DFT results

## AlGaBP3 [C222_1, no. 20]
r2SCAN meta-GGA results
remark: without LO-TO splitting
highest phonon wavenumber at q = 0 (without LO–TO splitting): 654 cm⁻¹